Computed values

Q: What does r2SCAN+rVV10 give for a MnAu6Ag2(001) slab in C2/m (16.4 Å thick layer) (remark: doubtful: it includes the strain energy of another functional's geometry)?
A: The surface energy is 1.48 J/m2.

Q: What does DFT-r2SCAN give for an α-Ga2O3(0001) slab in R-3c (9.0 Å thick layer)?
A: The surface energy is 1.27 J/m2.

Task: estimate the SevenNet-0 (machine-learned potential) result for a RuFeP4(110) slab in P2/m (7.3 Å thick layer).
Answer: surface energy 0.67 J/m2

Q: What does PET-OMat-S (machine-learned potential) give for a Mg4Zr5(100) slab in I4/mmm (9.4 Å thick layer)?
A: The surface energy is 1.32 J/m2.

Q: What does DFT (LDA) give for the (100) surface of BaPt2Ga2 in P4/nmm (4.4 Å film) (remark: doubtful: it includes the strain energy of another functional's geometry)?
A: The surface energy is 1.08 J/m2.

Task: estimate the HISS result for an IrSi(010) slab in P2_1/c (6.8 Å thick layer) (remark: doubtful: it includes the strain energy of another functional's geometry).
Answer: surface energy 2.39 J/m2

Q: What does DFT-r2SCAN give for the (010) surface of Pd3Au4 in Immm (3.9 Å film)?
A: The surface energy is 1.50 J/m2.

Task: estimate the DFT-PBEsol result for an Y3Au2Zn(110) slab in P4/mmm (10.1 Å thick layer).
Answer: surface energy 1.12 J/m2

Q: What does DFT-r2SCAN give for a La3ZnIn2(11-20) slab in P-3m1 (8.1 Å thick layer)?
A: The surface energy is 0.83 J/m2.

Q: What does DFT-r2SCAN give for a Cs3H2F(110) slab in I4/mmm (9.2 Å thick layer)?
A: The surface energy is 0.12 J/m2.

Task: estimate the HISS result for a VW4Si10(001) slab in Fmmm (11.3 Å thick layer) (remark: doubtful: it includes the strain energy of another functional's geometry).
Answer: surface energy 2.82 J/m2

Task: estimate the DFT-r2SCAN result for a Hf3TiIn(110) slab in Cmcm (8.1 Å thick layer).
Answer: surface energy 1.86 J/m2

Q: What does DFT-r2SCAN give for the (100) surface of TaCo3 in I4/mmm (3.6 Å film) (remark: doubtful)?
A: The surface energy is 2.47 J/m2.

Q: What does MACE-MPA-0 (machine-learned potential) give for a full-Heusler CsK2Sb(110) slab (6.0 Å thick layer)?
A: The surface energy is 0.15 J/m2.

Q: What does DFT-HSE06 give for a VO2(100) slab in P-1 (13.8 Å thick layer) (remark: doubtful: it includes the strain energy of another functional's geometry)?
A: The surface energy is 1.06 J/m2.

Task: estimate the PET-MAD-S 1.6 (machine-learned potential) result for a GaAlNAs(100) slab in Pmn2_1 (5.2 Å thick layer).
Answer: surface energy 0.90 J/m2